formula; symmetry; method; computed energy band gap [eV]
ordered ZrS1.25Se0.75; #6; LDA; 0.46